{"formula": "Ni4S", "sg": "P-421c", "xc": "GGA-PBEsol", "remark": "without LO-TO splitting", "maximum zone-center phonon frequency (no LO-TO splitting) [cm-1]": 407}
{"formula": "Ga2MgCa", "sg": "Fm-3m, No. 225", "xc": "PET-OMAD-S (machine-learned potential)", "remark": "without LO-TO splitting", "maximum zone-center phonon frequency (no LO-TO splitting) [cm-1]": 210}
{"formula": "Pd3AuBi6Sb2", "sg": "R-3", "xc": "SevenNet-0 (machine-learned potential)", "remark": "without LO-TO splitting", "maximum zone-center phonon frequency (no LO-TO splitting) [cm-1]": 131}
{"formula": "Ni3Pt4Co2", "sg": "C2/m, No. 12", "xc": "GGA-PBEsol", "remark": "without LO-TO splitting", "maximum zone-center phonon frequency (no LO-TO splitting) [cm-1]": 272}